First-principles data

Crystal & Case & Theory & Remark & Increase in Gibbs energy at 25 °C across the pair of points setting the barrier in ωB97M-V [kJ mol⁻¹] \\
\hline
Si-O bond-breaking step in wet etching of Hf silicate by aqueous HF plus H₃O⁺ (cluster model Si(OH)₃-OHf(OH)₃) & extra explicit H2O: 3, etchant: 1 mol/L, preassociated, mechanism: associative & B3LYP-D4/C-PCM & this method missed its lab check; the metal has fewer neighbors than in many solids, so may react far more easily than its film; the metal may hold too few waters; forms with a further bridge, which can be much lower, were left out & 76.9 \\
wet chemical oxidation of the Si-Ge bond in SiGe (cluster model Si(SiH₃)₂(OH)-GeH₃) by HO₂⁻ in water & 1 M etchant, +3 explicit H2O, multi-step oxidation & B3LYP-D4/C-PCM & this method missed its lab check; ωB97M-V's barriers for Ge and SiGe are far above those from measured etch rates & 7.2 \\
the aqueous cleavage of the Si-O bond of Si(OH)3-OSn(OH)3 (a cluster model of a silicate of Sn) by F⁻ & 3 further explicit waters, etchant at 1 mol/L, associative path & B3LYP-D4/C-PCM & this method missed its lab check; the metal has fewer neighbors than in many solids, so may react far more easily than its film; the metal may hold too few waters; forms with a further bridge, which can be much lower, were left out & 73.9 \\
P-O cleavage in PO(OH)₂-OPO(OH)₂ (cluster model of PSG, water as reactant and solvent) & neat H₂O, direct path not via an adduct, 3 added explicit H₂O & B3LYP-D4/C-PCM & this method missed its lab check & 123.2 \\
aqueous cleavage of the Si-O bond of Si(CH(CH3)2)(OH)2-OSiH3 (a cluster model of a low-k film or a silane's monolayer) by water & associative mechanism, in pure water, 3 extra water molecules treated explicitly & B3LYP-D4/C-PCM & this method missed its lab check & 117.6 \\
Si-Si cleavage by HF₂⁻(aq) in SiGe modeled as the Si(GeH₃)₂(OH)-SiH₃ cluster & associative attack at 1 molar etchant, with 3 more water molecules included explicitly & B3LYP-D4/C-PCM & this method missed its lab check & 100.1 \\
Si–N scission of a water-solvated silicon nitride cluster (Si(NHSiH₃)₂(OH)-NHSiH₃) by H₃PO₄ in combination with the H₃O⁺ cation & extra explicit H2O: 3, etchant: 1 mol/L, preassociated, mechanism: associative & B3LYP-D4/C-PCM & this method missed its lab check; ωB97M-V's Si-N barriers are far below those from measured etch rates & 38.8 \\
aqueous cleavage of the Si-Ge bond of Si(OSiH3)2(GeH3)-GeH3 (a cluster model of SiGe under its native oxide) by F⁻ & associative attack at 1 molar etchant, with 3 more water molecules included explicitly & B3LYP-D4/C-PCM & this method missed its lab check; rough, as its top isn't a saddle; ωB97M-V's barriers for Ge and SiGe are far above those from measured etch rates & 42.5 \\
Si–O bond cleavage in Si(OH)₂F-OSi(OH)₃ (a cluster model of SiO₂) by NH₃ in aqueous solution & associative attack at 1 molar etchant, with 3 more water molecules included explicitly & B3LYP-D4/C-PCM & this method missed its lab check & 90.2 \\
cleavage of the Si–H bond in the Si(OSiH₃)₂(SiH₃)–H cluster model of native silicon oxide by OH⁻ in aqueous solution & associative attack at 1 molar etchant, with 3 more water molecules included explicitly & B3LYP-D4/C-PCM & this method missed its lab check & 46.5 \\
aqueous cleavage of the Si-O bond of Si(CH3)(OH)2-OSiH3 (a cluster model of a low-k organosilicate) by water (helped by NH4⁺) & associative attack at 1 molar etchant, with 3 more water molecules included explicitly & B3LYP-D4/C-PCM & this method missed its lab check & 117.0 \\
aqueous cleavage of the Ge-O bond of GeH3-OH by H2O2 (keeping its O-O bond) & associative attack at 1 molar etchant, with 3 more water molecules included explicitly & B3LYP-D4/C-PCM & this method missed its lab check & 85.2 \\
H₃O⁺-assisted cleavage of the Si–O bond by HF in water for the Si(OSiH₃)₂Cl-OSiH₃ cluster model of SiO₂ & extra explicit H2O: 3, etchant: 1 mol/L, preassociated, mechanism: associative & B3LYP-D4/C-PCM & this method missed its lab check & 79.3 \\
cleavage of the Ge–H bond in the Ge(SiH₃)₂(OH)–H cluster model of SiGe by OH⁻ in aqueous solution & associative attack at 1 molar etchant, with 3 more water molecules included explicitly & B3LYP-D4/C-PCM & this method missed its lab check; rough, as its top isn't a saddle; ωB97M-V's barriers for Ge and SiGe are far above those from measured etch rates & 114.4 \\
GeH(GeH₃)(OH)-GeH₃ + HF reaction in water (Ge-Ge cleavage, Ge cluster model) & 3 additional explicit water molecules, 1 M etchant, direct pathway without adduct formation & B3LYP-D4/C-PCM & this method missed its lab check; ωB97M-V's barriers for Ge and SiGe are far above those from measured etch rates & 140.3 \\
Si-Ge bond oxidation by H₂O₂ + HF in water (SiGe, cluster model Si(GeH₃)(OH)₂-GeH₃) & stepwise oxidation by 1 molar preassociated etchant with 3 added explicit waters & B3LYP-D4/C-PCM & this method missed its lab check; ωB97M-V's barriers for Ge and SiGe are far above those from measured etch rates & 69.1 \\
acid hydrolysis of the Si–C bond in Si(OH)₃-C(SiH₃)₃ (a cluster model of SiC or SiCO) by H₃O⁺ in aqueous solution & associative attack at 1 molar etchant, with 3 more water molecules included explicitly & B3LYP-D4/C-PCM & this method missed its lab check; probably too high, as the hydronium must stay beside the bond & 184.3 \\
aqueous oxidation of the Si-Si bond of SiF-Si across the dimer of a nine-atom cage cut from Si(100) and capped with H (a cluster model of silicon) by H2O2 & 1 M etchant, +3 explicit H2O, multi-step oxidation & B3LYP-D4/C-PCM & this method missed its lab check & 80.0 \\
aqueous cleavage of the Si-Cl bond of Si(OSiH3)3-Cl (a cluster model of SiO2 with leftover Cl) by HF & 3 additional explicit water molecules, 1 M etchant, direct pathway without adduct formation & B3LYP-D4/C-PCM & this method missed its lab check & 64.1 \\
aqueous cleavage of the Si-H bond of Si(OSiH3)(SiH3)2-H (a cluster model of silicon's native oxide) by water & associative mechanism, in pure water, 3 extra water molecules treated explicitly & B3LYP-D4/C-PCM & this method missed its lab check & 105.8 \\
aqueous cleavage of the Zn-O bond of Zn(OH)(H2O)2-OSn(OH)3 (a cluster model of an oxide of In, Ga, Zn or Sn, such as IGZO or ITO) by H2O2 (keeping its O-O bond) & pathway with the entering group first bound to the metal, at 1 M etchant with 3 more explicit waters & B3LYP-D4/C-PCM & this method missed its lab check; the metal has fewer neighbors than in many solids, so may react far more easily than its film; the metal may hold too few waters; ωB97M-V's barriers on metals are below measured ones; forms with a further bridge, which can be much lower, were left out & 33.5 \\
aqueous cleavage of the Zn-O bond of Zn(OH)(H2O)2-OGa(OH)2(H2O) (a cluster model of an oxide of In, Ga, Zn or Sn, such as IGZO or ITO) by F⁻ & pathway with the entering group first bound to the metal, at 1 M etchant with 3 more explicit waters & B3LYP-D4/C-PCM & this method missed its lab check; the metal has fewer neighbors than in many solids, so may react far more easily than its film; the metal may hold too few waters; ωB97M-V's barriers on metals are below measured ones; forms with a further bridge, which can be much lower, were left out & 34.3 \\
the aqueous cleavage of the Ge-Si bond of GeH(SiH3)F-SiH3 (a cluster model of SiGe) by OH⁻ & 3 further explicit waters, etchant at 1 mol/L, associative path & B3LYP-D4/C-PCM & this method missed its lab check; rough, as its top isn't a saddle; a lower path may exist; ωB97M-V's barriers for Ge and SiGe are far above those from measured etch rates & 167.9 \\
attack by the O atom of aqueous NH₂OH on SnO₂ (modeled by the Sn(OH)₃-OSn(OH)₃ cluster) with rupture of the Sn–O bond & pathway with the entering group first bound to the metal, at 1 M etchant with 3 more explicit waters & B3LYP-D4/C-PCM & this method missed its lab check; the metal has fewer neighbors than in many solids, so may react far more easily than its film; the metal may hold too few waters; ωB97M-V's barriers on metals are below measured ones; forms with a further bridge, which can be much lower, were left out & 46.4 \\